Calculated properties

Task: estimate the rev-vdW-DF2 result for the reaction cyclo[CH2CH2CH2CHCH]* → cyclo[CH2CH2CHCHCH]* + H* on Si-terminated IrSi(011) (axes b < a < c).
Answer: d(C–H) at the transition state for the bond being cleaved 1.31 Å, magnitude of the TS imaginary frequency with the slab atoms held fixed 421 cm-1, net QTAIM charge on the adsorbate in the transition state -0.20 e and ΔZPE‡ (forward) -0.17 eV

Task: estimate the CCSD(T)//ωB97X-D3(BJ) result for the gas-phase dissociative ionization e⁻ + C3H6 → CH3CCH2⁺ + H + 2 e⁻ (parent molecule: propene).
Answer: thermodynamic energy threshold E_thr at 0 K 12.13 eV

Q: What does rev-vdW-DF2 give for SiC* → C* + Si* on Ir(111)?
A: The d(C–Si) at the transition state for the bond being cleaved is 2.35 Å, the magnitude of the TS imaginary frequency with the slab atoms held fixed is 147 cm-1, the net QTAIM charge on the adsorbate in the transition state is 0.35 e and the ΔZPE‡ (forward) is -0.01 eV.

Task: estimate the LAK on r2SCAN geometries result for a Ga atom (bonded to 5 O; 2.79 Å from the defect) at interstitial H (charge +1; as a hydroxyl; nearest metals Ga at 2.5 Å, Ga at 2.7 Å, Ga at 2.8 Å, Ga at 2.8 Å and Ga at 2.8 Å) in am-Ga2O3 (remark: such values missed their lab check; a learned potential made the glass).
Answer: C_Q (e²qQ/h) of ⁷¹Ga -15.5 MHz

Q: What does HSE06 ΔSCF on r2SCAN geometries give for a Zn atom (neighbours O at 1.90, 1.93, 1.93 and 2.01 Å; nearest metal In at 2.96 Å) in amorphous indium gallium zinc oxide with an atomic ratio of In:Ga:Zn = 10:1:1 (non-defective cell, melt-quench realization 1) (remark: not checked against measurements; a learned potential made the glass)?
A: The Zn 2p core-level binding energy shift relative to the Zn average in the defect-free film is -0.23 eV.

Q: What does HSE06 ΔSCF on r2SCAN geometries give for a Zn atom (neighbours O at 1.94, 2.04 and 2.10 Å; H at 1.66 Å; nearest metal Ga at 3.00 Å; 1.59 Å from the defect) at an O vacancy holding one H (charge -1; as H on metal; the missing O was bonded to 2 In and 2 Zn; nearest metals Zn at 1.6 Å, Zn at 2.2 Å, In at 2.3 Å, In at 2.6 Å and Zn at 3.1 Å) in am-InGaZnO4 (remark: not checked against measurements; a learned potential made the glass; it may ionize in a larger cell; metals trap two of the electrons, and in HSE06 such forms are almost never as stable as charge +1; includes a lasting rearrangement of the glass; without the cell's charged background, about 0.2 eV higher per unit of positive charge)?
A: The Zn 2p core-level binding energy shift relative to the Zn average in the defect-free film is 0.53 eV.

Task: estimate the ωB97M-V//ωB97X-D3(BJ) result for cleavage of free RuOF4⁺ into RuOF3 and F with the charge retained on the F fragment (remark: not checked against measurements).
Answer: dissociation energy (T = 0 K) 7.98 eV

Q: What does B2GP-PLYP-D3(BJ)//ωB97X-D3(BJ) give for the gas-phase dissociative ionization e⁻ + BH(OMe)2 → BH(OMe)⁺ + OCH3 + 2 e⁻ (remark: not checked against measurements)?
A: The thermodynamic energy threshold E_thr at 0 K is 12.05 eV.

Task: estimate the transition-state theory on HSE06-D3(BJ)//r2SCAN+rVV10 result for Mo(CO)6 adsorbed on a full inhibitor layer of acetylacetone (enol) (bound by Hacac + NH2* → C5H7O2* + NH3; 3.4 per nm²) on amorphous Si3N4 with 4.3×10¹⁴ cm⁻² NH2 and 4.3×10¹⁴ cm⁻² NH (A = 1.16 nm², P = 10 Pa) (remark: not checked against measurements; one patch of a glass that a learned potential made; the slab has a lower form; with estimated vibrations).
Answer: lg θ_eq for molecular adsorption at 250 °C, with no reactions considered -8.5

Q: What does ωB97X-D3(BJ) give for gaseous TeO2Cl⁺ (singlet, rearranged, cation of: chlorodioxotellurium)?
A: The shortest d(Te–O) is 1.735 Å and the d(Te–Cl) is 3.009 Å.

Task: estimate the HSE06-D3//r2SCAN+rVV10 result for the Cl adatom on the clean buckled-dimer Si(100)-p(2×2) surface (0.85/nm² coverage) (remark: the same calculation in r2SCAN+rVV10 missed its lab check).
Answer: E_ads (negative for stable adsorption) -3.99 eV and adsorption energy with respect to 1/2 Cl2(g) -2.67 eV

Q: What does rev-vdW-DF2 on r2SCAN+rVV10 geometries give for the reaction Si-O + H2 → Si-H + H-O of one molecule with one Si-O bond in amorphous Si2N2O (lowest found in a search over such bonds) (remark: barely checked against measurements; a learned potential made the glass; probably about 0.2 eV too low, to judge by coupled cluster on molecules; the attacked bond doesn't fully break)?
A: The reaction barrier measured from the free molecule and the empty glass is 1.58 eV.